amorphous Te-Se-As (15 at.% Se and 5 at.% As, balance Te) by r2SCAN+rVV10 (remark: a learned potential made the glass) → harmonic vibrational heat capacity per unit mass at 500 K 0.210 J/(g K), harmonic vibrational heat capacity per unit mass at 600 K 0.211 J/(g K)